DFT results

[HSEsol] NaBa2O6I [No. 139], sulfur dopant on an oxygen site, 1 of 18 replaced: calculated maximum gap around the Fermi energy = 3.157 eV, calculated energy gap between occupied and unoccupied states = 3.157 eV
[DFT (r2SCAN)] K2VBr6 [C2/m], (001) surface, 17.8 Å film: maximum atom-resolved spin moment = 1.086 Bohr magnetons